Computed values

When arsenic on the selenium site (AsSe) in Ga2SeTe2 (No. 9) (1 of 6 replaced) is calculated with GGA-PBEsol, the M_tot per cell is 0.988 Bohr magnetons and the largest on-site spin moment is 0.345 Bohr magnetons.
We ran r2SCAN+rVV10 on chromium on the calcium site (CrCa) in titanite-type CaGe2O5 (No. 15) (1 of 4 replaced) and found that its M_tot per cell is 4 Bohr magnetons and its largest on-site spin moment is 3.302 Bohr magnetons.
We ran OFR2 on a neutral In interstitial in CaIn2PbCl6 (R3) (30-atom cell) and found that its M_tot per cell is 0.985 Bohr magnetons and its largest on-site spin moment is 0.178 Bohr magnetons.
When P substituting for O (2-fold site) in NaBiHf2O6 (R3) (1 in 18) is calculated with HLE16, the M_tot per cell is 1.004 Bohr magnetons.
When a neutral O vacancy (next to 4 Y) in Y2Ni2O7 (Fd-3m) (44-atom cell) is calculated with r2SCAN+rVV10, the M_tot per cell is 2 Bohr magnetons and the largest on-site spin moment is 0.290 Bohr magnetons.
When a neutral Rb vacancy in Rb2MnF5 (P4/mmm) (32-atom cell) is calculated with r2SCAN meta-GGA (remark: doubtful), the M_tot per cell is 0.016 Bohr magnetons and the largest on-site spin moment is 3.183 Bohr magnetons.
When phosphorus on the selenium site (PSe) (6-fold site) in a sheet of Bi2Se2Te (1 of 14 replaced) is calculated with r2SCAN+rVV10 (remark: doubtful), the M_tot per cell is 0.996 Bohr magnetons.
When a neutral platinum antisite on the nickel site (PtNi) (site 3 of 3) in PtNi3O6 (No. 146) (40-atom simulation cell) is calculated with r2SCAN+rVV10, the M_tot per cell is 0.000 Bohr magnetons and the largest on-site spin moment is 1.647 Bohr magnetons.